According to GGA-PBEsol, the ilmenite CdSnO3 (0001) surface (R-3) (20.0 Å thick layer) has a surface energy σ of 0.58 J m⁻².